an N dangling bond (backed by three Ga) near the interface of Si$_{3}$N$_{4}$ on GaN(1$\bar{1}$00) (1.0 Å into the GaN from interface 2, total charge 0, reaction: N• + H2 → N-H + H) was studied in r2SCAN+rVV10 (remark: one path at one site in one model; the start was held apart, and is no minimum; not checked against measurements), where its reaction energy equals -1.02 eV.
Within r2SCAN, a Zn atom (with a share of the trapped electrons; neighbours O at 1.97, 2.09 and 2.11 Å; nearest metal Zn at 2.42 Å; 1.53 Å from the defect) at an O vacancy holding one H (charge -1; as H on metal; the missing O was bonded to 4 Zn; nearest metals Zn at 1.5 Å, Zn at 1.7 Å, In at 2.1 Å, Zn at 2.7 Å and Zn at 3.3 Å) in amorphous oxide with a metal composition of In:Ga:Zn = 1:1:4 (remark: such values missed their lab check; a learned potential made the glass; it may ionize in a larger cell; metals trap two of the electrons, and in HSE06 such forms are almost never as stable as charge +1) is found to have a C_Q(⁶⁷Zn) of 13.2 MHz and an asymmetry η_Q of the quadrupole coupling tensor of 0.65.
Within ωB97M-V/SMD//B3LYP-D4, the aqueous-phase H2O2 oxidation of the SiH2(OH)-Si(SiH3)3 cluster model of Si at its Si-Si bond (extra explicit H2O: 3, etchant: 1 mol/L, reaction type: multistep oxidation) (remark: this method missed its lab check) is found to have an electronic energy of the entrance-channel complex relative to the separated-reactant asymptote of -36.2 kJ mol⁻¹, an electronic energy of the first transition state (Si–O bond formation with hydrogen transfer) with respect to the isolated reactants of 11.2 kJ mol⁻¹, an electronic energy of TS2 (2 H transfers) relative to the separated reactants of 10.0 kJ mol⁻¹, a relative electronic energy of the second intermediate (adduct, separated reactants set to zero) of -23.9 kJ mol⁻¹, an electronic energy of the third transition state relative to the separated reactants (Si-O forms, Si-Si breaks, O-O breaks and H transfer) of 25.6 kJ/mol and an E_el(product complex) − E_el(separated reactants) of -546.4 kJ mol⁻¹.
Within r2SCAN with semicore states, an O atom (bonded to 4 In at 2.13 to 2.26 Å) in amorphous InZnO_x (In/Zn = 2/1) (quenched structure 1, no defects) (remark: such values missed their lab check; a learned potential made the glass) is found to have a ¹⁷O quadrupolar coupling constant C_Q of 1.24 MHz.
Within r2SCAN+rVV10, the 180° domain wall on the (100) plane in tetragonal PbTiO3 (-2% in-plane biaxial strain, polar axis out of plane) (remark: not checked against measurements) is found to have a computed VBM–CBM gap (of a single domain, on the supercell's k-mesh) of 2.1 eV, a computed VBM–CBM gap (with the walls, on the supercell's k-mesh) of 2.0 eV, a valence-band edge shift with respect to the single domain of -0.01 eV and a conduction band edge relative to a single domain's of -0.04 eV.
Zn(C2H5)(hfac)* dissociation to Zn(C2H5)* + hfac* on the (111) face of iridium (hfac: hexafluoroacetylacetonate) was studied in optB88-vdW//rev-vdW-DF2 (remark: the same calculation in rev-vdW-DF2 missed its lab check), where its activation energy from the adsorbed reactant equals 0.36 eV and its apparent activation barrier, referenced to the gas-phase reactant equals -2.24 eV.
A Ga atom (bonded to 4 O; 3.82 Å from the defect) at an O vacancy (charge +2; the missing O was bonded to 3 In and 1 Zn; nearest metals Zn at 1.7 Å, In at 2.2 Å, In at 2.3 Å, Ga at 3.1 Å and Ga at 3.3 Å) in InGaZnO4 (amorphous) was studied in r2SCAN (remark: not checked against measurements; a learned potential made the glass; includes a lasting rearrangement of the glass; without the cell's charged background, about 0.2 eV higher per unit of positive charge; with the core hole its sign may differ), where its initial-state contribution to the Ga 1s binding energy shift from the average over Ga atoms in the defect-free film equals 0.16 eV and its initial-state gallium 1s core-electron binding energy minus that of the same atom without the defect equals -0.22 eV.
Within HSE06 on r2SCAN geometries, an O atom (bonded to 3 Ga at 1.82 to 2.09 Å) in amorphous oxide with a metal composition of In:Ga:Zn = 1:2:1 (quenched structure 4, no defects) (remark: such values missed their lab check; a learned potential made the glass) is found to have a ¹⁷O quadrupolar coupling constant C_Q of 5.98 MHz.